Calculated properties

At the HSE06 level, TaNbW₂Mo₈ in P1̄ (+2.4% biaxial strain in the (100) plane) shows a calculated band gap of 0.00 eV.
According to MACE-MPA-0 (machine-learned potential), Si₇C in Amm2 (-1% biaxial strain in the (010) plane) has an energy relative to the unstrained cell of 1.682 meV/atom and a mean in-plane stress, positive in tension of -1.515 GPa.